Simulation summary

PBE0-D3(BJ)//ωB97X-D3(BJ) gives the dissociative attachment process e + InHCl → Cl⁻ + InH in the gas phase (remark: not checked against measurements) a thermodynamic energy threshold E_thr at 0 K of -0.74 eV.
PBE0-D3(BJ)//ωB97X-D3(BJ) gives the gas-phase dissociative ionization e⁻ + (CH2SiCl2)2 → C2H3Cl4Si2⁺ (SMILES Cl[Si]1(Cl)[CH][Si](Cl)(Cl)C1) (rearranged) + H + 2 e⁻ (parent molecule: 1,1,3,3-tetrachloro-1,3-disilacyclobutane) (remark: not checked against measurements) a thermodynamic energy threshold E_thr at 0 K of 12.55 eV.
detailed balance with unit sticking on r2SCAN+rVV10//rev-vdW-DF2 gives CH3CH(CH3)CH3 on Al/Ni-terminated NiAl(110) (remark: the same calculation in rev-vdW-DF2 missed its lab check on binding energies) a log10(k_des/s⁻¹) at 200 °C of 11.5, a log10(k_des/s⁻¹) at 300 °C of 12.0 and a log10(k_des/s⁻¹) at 400 °C of 12.4.
LAK on r2SCAN geometries predicts that an O atom (bonded to 4 Zn; 3.17 Å from the defect) at an O vacancy holding one H (charge -1; as H on metal; the missing O was bonded to 4 Zn; nearest metals Zn at 1.8 Å, Zn at 1.9 Å, Zn at 2.1 Å, Zn at 2.7 Å and Zn at 3.1 Å) in amorphous In-Zn oxide (In:Zn = 1:5) (remark: such values missed their lab check; a learned potential made the glass; it may ionize in a larger cell; metals trap two of the electrons, and in HSE06 such forms are almost never as stable as charge +1; the sign means little, as η is near 1) has an oxygen-17 quadrupolar coupling C_Q of -1.93 MHz.
optB88-vdW//rev-vdW-DF2 predicts that the reaction NbH(Cp)* → Nb(Cp)* + H* on Si-terminated NbSi2(10-12) (remark: this method puts whole depositions too far uphill) has a ΔE_rxn (species adsorbed separately) of -0.03 eV.
r2SCAN+rVV10//rev-vdW-DF2 predicts that the reaction SiH3Cl* → SiH3* + Cl* on Si-terminated NiSi2(111) precovered with 3.3 (EtCp) per nm² (1.54 nm² cell) (remark: not checked against measurements; the layer rearranges into a lower form than its reference; the layer has a lower arrangement that the search missed; the search may have missed a lower arrangement of the layer) has a ΔE_rxn (species adsorbed separately) of -0.25 eV.
HSE06 on r2SCAN geometries gives an In atom (bonded to 5 O; to 6 O without the defect; 2.85 Å from the defect) at interstitial H (charge +1; as a hydroxyl; nearest metals Zn at 2.4 Å, Ga at 2.5 Å, In at 2.6 Å, In at 2.9 Å and Ga at 3.0 Å) in amorphous indium gallium zinc oxide with an atomic ratio of In:Ga:Zn = 3:2:1 (remark: such values missed their lab check, which had only other elements; a learned potential made the glass) a ¹¹⁵In nuclear quadrupole coupling constant (C_Q) of 200 MHz.
r2SCAN gives Si-terminated fluorite CoSi2(111) with a flat, clean surface (surface termination: first layer 0.77 Å above second layer ((Co)), surface unit cell area 147 Å²) (remark: not checked against measurements) a k∥-conserving fraction of electron reflection of 1 and a fraction of electron reflection that is interband of 0.47.
ωB97M-V//ωB97X-D3(BJ) gives the gas-phase dissociative ionization e⁻ + Si(tBu)F3 → SiF3⁺ + tBu + 2 e⁻ (remark: not checked against measurements) a thermodynamic energy threshold E_thr at 0 K of 12.99 eV.
harmonic transition-state theory on RPBE//rev-vdW-DF2 predicts that H elimination from adsorbed cyclo[CCHCHCHCH] to adsorbed cyclo[CCCHCHCH] plus adsorbed H on the Si-terminated TaSi2(10-12) surface (remark: the surface itself rearranges) has a log10 of the reverse rate coefficient in s⁻¹ per surface site at 300 °C, for unit coverages of the reacting species of 5.1.
PBEsol ΔSCF on r2SCAN+rVV10 geometries predicts that an O atom (in C5H7O2; bonded to C, and to Mg of the surface; accepting an H bond from O; one of 2 alike) of reacted acetylacetone (enol) (split into C5H7O2 (on Mg) and H (on O)) on bare MgO(100) (coverage 0.71 per nm²) (remark: other products may be lower) has an O 1s binding energy (referenced to the vacuum level of the adsorbate-free surface, calibrated to one measured line) of 535.57 eV and an oxygen 1s core-electron binding energy shift (ΔCEBE) from the same level in the substrate of 1.53 eV.
scalar-relativistic r2SCAN gives an isolated pair of neutral Ne and Pt atoms (lowest electronic state found, classical scattering by the repulsive part of the potential, by centre-of-mass energy) (remark: not checked against measurements) a σm at 100 eV of 3.41 Å², a σm at 300 eV of 2.09 Å², a σm at 1000 eV of 1.09 Å² and a σm at 3000 eV of 0.540 Å².